Calculated properties

We ran DFT (r2SCAN) on SrLaMgTaO6 [Pc] and found that its mean atomic volume is 12.7 A^3/atom.

We ran DFT (r2SCAN) on LuAl [Pbcm] and found that its mass density is 7.68 g/cm³, its energy relative to competing phases is -11 meV per atom, its E_coh per atom is 4.40 eV atom⁻¹ and its density of states at the Fermi level is 0.69 per eV per atom.

When SnGeO4 [P-42_1m] is calculated with G₀W₀@r²SCAN, the computed smallest vertical QP gap minus fundamental QP gap (G₀W₀ without e–h interaction) is 0.00 eV.

We ran r²SCAN+D4 on SO2 [Aea2] and found that its G-modulus is 6 GPa and its E-modulus is 15 GPa.

When Na2SiP2(211) [Ibam] is calculated with r²SCAN+rVV10, the E_surf is 0.53 J/m2.

We ran DFT (r2SCAN) on yttrium pentaborate [P2_1/c] and found that its mass density is 3.44 g/cm³, its energy relative to competing phases is -4 meV per atom and its E_coh per atom is 6.87 eV atom⁻¹.

We ran DFT (r2SCAN) on V5Si3B [P63/mcm] and found that its G-modulus is 155 GPa and its E-modulus is 376 GPa.

When the (01-13) surface of Sc3Cu2Ga [P-3m1] is calculated with DFT (r2SCAN), the E_surf is 1.45 J/m2.

When SrZr(BO3)2 [R-3] is calculated with hybrid DFT (HSE06), the computed smallest direct gap is 6.49 eV.

When V4GaC2(021) [Cmcm] is calculated with DFT (r2SCAN), the E_surf is 2.66 J/m2.

Experiment gives Bi2O3 (phase not stated) a band gap of 2.8 eV (n-type). When HP-Bi2O3 [P31c] is calculated with HSE06, with r²SCAN's spin-orbit correction, the computed band gap Eg in the photovoltaic cell is 2.61 eV.

When SnVO2 [C2/m] is calculated with r²SCAN+U, the computed band gap is 0.00 eV.

We ran DFT (r2SCAN) on Sr4CaCl10 [Immm] and found that its bulk modulus is 39 GPa.

When Ca3Si4(10-13) [P6_3/m] is calculated with DFT (r2SCAN) (remark: may be polar), the E_surf is 1.00 J/m2.

When the (201) surface of LiCaN [Pnma] is calculated with DFT (r2SCAN), the E_surf is 0.89 J/m2.

We ran DFT (r2SCAN) on MnOs [P-6m2] and found that its G-modulus is 107 GPa and its E-modulus is 275 GPa.

We ran r²SCAN+rVV10 on Sc2GeN [P6_3/mmc] and found that its mass density is 4.81 g/cm³, its energy relative to competing phases is 101 meV per atom, its E_coh per atom is 5.81 eV atom⁻¹ and its density of states at the Fermi level is 0.26 per eV per atom.

In experiments on Ba3(AsO4)2 (R-3m), the density is 5.6 g/cm³ (trigonal). We ran DFT (r2SCAN) on barium arsenate [R-3m] and found that its mass density is 5.57 g/cm³, its energy relative to competing phases is -171 meV per atom and its E_coh per atom is 5.18 eV atom⁻¹.

We ran DFT (r2SCAN) on the (11-20) surface of Sc3OsCu2 [P-3m1] and found that its workfunction is 3.65 eV.

We ran DFT (r2SCAN) on YPdZn [Pnma] (ISPIN = 1) and found that its mass density is 7.44 g/cm³, its E_coh per atom is 4.00 eV atom⁻¹ and its density of states at the Fermi level is 0.468 per eV per atom.

When Ta2VO6 [P42/mnm] is calculated with r²SCAN+rVV10, the magnetic moment is 0.00 μB per atom.

We ran PBEsol+DMFT at 600 K with a fixed double counting, paramagnetic on Mn2CoSi [I-4m2] and found that its PM-state E_gap (DMFT) is 0.0 eV, its maximum root-mean-square z component of the instantaneous local moment in DMFT is 2.89 Bohr magnetons and its largest dynamically screened local magnetic moment along a single axis in the paramagnetic phase (DMFT) is 2.44 Bohr magnetons.

When InPO4·H2O [P-1] is calculated with r²SCAN+rVV10, the G-modulus is 44 GPa and the E-modulus is 108 GPa.

When the (0001) surface of Mg3Al [P63/mmc] is calculated with DFT (r2SCAN), the E_surf is 0.60 J/m2.